DFT results

crystal & method & result \\
\hline
SnF$_{4}$(001)/CdBr$_{2}$(0001) [4H polytype] interface & r²SCAN+rVV10 & W$_{sep}$ 0.125 J m⁻²; shortest interatomic distance across the interface 3.00 angstrom; interfacial dipole -0.0178 eV \\
CaF$_{2}$(110)/BaWO$_{4}$(001) interface & r²SCAN+rVV10 & W$_{sep}$ 0.587 J m⁻²; shortest interatomic distance across the interface 2.44 angstrom; interfacial dipole -0.856 eV \\
BaPd(010)/Ni$_{3}$Sn$_{4}$(100) interface & r²SCAN+rVV10 & W$_{sep}$ 1.92 J m⁻²; shortest interatomic distance across the interface 2.61 angstrom; contact potential difference Φ(BaPd) − Φ(Ni$_{3}$Sn$_{4}$) -2.24 eV \\
NaCl(100)/Ba$_{2}$Bi$_{2}$O$_{5}$(100) interface & r²SCAN+rVV10 & W$_{sep}$ 0.298 J m⁻²; shortest interatomic distance across the interface 2.32 angstrom; interfacial dipole 0.00191 eV \\